We ran r2SCAN+rVV10 on tetragonal Sn(110)/cubic KZnF3(100) and found that its shortest distance across is 2.40 Å and its interface dipole is -0.477 eV.

We ran r2SCAN+rVV10 on tetragonal Cu2CdSnS4(103)/tetragonal CuGaSe2(103) and found that its work of separation is 1.36 J/m², its shortest distance across is 2.27 Å and its interface dipole is -0.559 eV.

We ran r2SCAN+rVV10 with HSE06 band edges on the triclinic HfZrO4(001) [baddeleyite (001)]/trigonal Ge2Sb2Te5(0001) heterojunction and found that its valence offset (film less substrate) is -3.53 eV and its conduction offset (film less substrate) is 1.51 eV.

When CaI2 on GeSe is calculated with r2SCAN+rVV10 with HSE06 band edges (remark: this method failed a lab check: barrier for holes), the hole barrier from the lower sheet into the upper is 2.13 eV.

We ran r2SCAN on CrTiC2 (P63/mmc) and found that its density is 5.65 g/cm³, its energy above competing phases is 60 meV/atom, its cohesive energy is 6.28 eV/atom and its states at Fermi level is 0.08 per eV per atom.

We ran PBEsol on CuBiOTe (P4/nmm) and found that its formation energy is -0.58 eV per atom.

We ran r2SCAN+rVV10 with HSE06 band edges on Fd-3m CoAl2O4(110) on P-43m Cu3VSe4(110) and found that its valence offset (film less substrate) is -0.792 eV and its conduction offset (film less substrate) is 2.60 eV.

We ran r2SCAN+rVV10 with HSE06 band edges on the cubic GaSb(110)/cubic InAs(110) heterojunction, lattice match 2 and found that its valence offset (film less substrate) is 0.598 eV and its conduction offset (film less substrate) is 0.922 eV. Measurements on the interface of GaSb with InAs find a valence band offset of 0.52 eV (in size). Measurements on the interface of InAs with GaSb find a conduction band offset of 0.88 eV (GaSb's edge is the higher, 300 K).